Calculations on Al7 Cu1 Ta1 W2 (space group Cm, #8) with PET-OMAD-S (machine-learned potential) yield a B0 of 148 GPa.